DFT results

Zr2MoSi2 in P4/mbm, Ga substituting for Si, 1 in 12; r²SCAN+SOC; density of states within about 0.4 eV of the Fermi level: 0.363 states/eV per atom